Simulation summary

With HISS, we obtain for a substitutional Sr impurity at the Zr site in baddeleyite (zirconia) (total magnetic moment 2 μB for q = +2 and 1 μB for q = +1, metastable configuration at q = +1) (remark: the same atoms are lower as another defect; from an extrapolated curve; such barriers missed their lab check, and real ones can be far lower) a Marcus electron-capture barrier, q = +2 of 2.43 eV.